crystal  case  theory  remark  ¹⁷O C_Q [MHz]
a-InGaZnO$_{4}$ at a low density of 4.75 g/cm³  O atom (bonded to 1 In and 2 Zn at 1.86 to 2.00 Å), defect-free, melt-quenched sample 1  HSE06 on r2SCAN geometries  such values missed their lab check; a learned potential made the glass  4.92